First-principles data

Within HSE06 hybrid DFT, Ca3N2 (Pbca, no. 61) is found to have a theoretical electronic band gap of 2.01 eV. In experiments on Ca3N2 (α, anti-bixbyite, Ia-3), the band gap is 1.55 eV. Within r2SCAN meta-GGA, MgPdF6 (R-3, no. 148) is found to have a degree of cancellation of the positive thermal expansivity contribution by negative-γ phonon modes at T = 300 K (r2SCAN meta-GGA) of 0.00 %.